Calculated properties

Task: estimate the PBEsol result for a (11-20)-oriented trigonal Ba-Ca-Pt-Ga compound BaCaPt2Ga2 surface [P-3m1, no. 164] (t_film = 8.8 Å).
Answer: N(E) within ~0.2 eV of E_F 0.538 states/eV per atom

Task: estimate the r2SCAN+D3(BJ) result for an isolated sheet of monoclinic ZrVSnSe6 (zirconium vanadium tin selenide) [Cm, no. 8] (2-layer slab).
Answer: cleaving energy 0.37 J/m2

Q: What does HSE06 give for the (11-20) surface of hexagonal Au2Sb (gold antimonide) [P63/mmc, no. 194] (t_film = 8.3 Å) (remark: doubtful)?
A: The N(E) within ~0.2 eV of E_F is 0.419 states/eV per atom.

Q: What does r2SCAN give for a (010)-oriented orthorhombic Cu2SiS3 surface [Imm2, no. 44] (t_film = 10.8 Å)?
A: The surface formation energy is 0.33 J/m2.

Q: What does PBEsol+DMFT give for cubic Pd-Cd compound Pd3Cd [Pm-3m, no. 221]?
A: The maximum PM-phase persistent d-shell moment is 0.046 μ_B, the maximum equal-time d-shell moment is 0.557 μ_B and the QP mass enhancement is 1.069.

Task: estimate the HSE06 result for neutral indium on the lanthanum site (In_La) (10-fold site) in tetragonal La3In4Ge (lanthanum indium germanide) [I4/mcm, no. 140] (supercell of 32 atoms).
Answer: N(E) within ~0.4 eV of E_F 0.489 states/eV per atom

Q: What does r2SCAN+SOC give for a (110)-oriented tetragonal Zr-Ta-Ir compound ZrTaIr2 surface [P4/mmm, no. 123] (t_film = 4.2 Å)?
A: The surface formation energy is 2.23 J/m2.

Q: What does r2SCAN give for a carbon dopant on a boron site (C_B) in tetragonal Nb2RuB2 (niobium ruthenium boride) [P4/mnc, no. 128] (1/16 substitution)?
A: The cell parameter a is 5.892 angstrom, the unit-cell edge length c is 6.803 angstrom, the average distance from the dopant site to its nearest neighbor is 1.755 angstrom and the volume change per atom is -0.371 %.

Task: estimate the v2-sregTM result for a sulfur dopant on a carbon site (S_C) (site 1 of 2) in hexagonal V4GaC3 (vanadium gallium carbide) [P63/mmc, no. 194] (x_S = 16.7%).
Answer: N(E) within ~0.4 eV of E_F 0.579 states/eV per atom

Task: estimate the HSE06 result for La2Pd2In [P4/mbm] (remark: doubtful: it includes the strain energy of another functional's geometry).
Answer: formation energy -0.99 eV atom⁻¹

Task: estimate the PBEsol result for a (10-10)-oriented rhombohedral Ba-Ni compound BaNi3 surface [R-3m, no. 166] (t_film = 11.7 Å).
Answer: work function Φ 3.30 eV

Task: estimate the PET-OMat-S (machine-learned potential) result for a germanium dopant on a phosphorus site (Ge_P) (site 1 of 2) in triclinic MgSb2P2O10 [P1, no. 1] (1/6 substitution).
Answer: ΔE_sub 2.93 eV